DFT results

* zincblende tantalum carbide, B atom occupying a C lattice site, 1 out of 16: GGA-PBEsol (remark: doubtful: it includes the strain energy of another functional's geometry) substitutional energy 1.16 eV
* GaAl2N3 in Cm, Ge substituting for Al (site 2 of 4), 1 in 8: r²SCAN (remark: doubtful: it includes the strain energy of another functional's geometry) substitutional energy 5.25 eV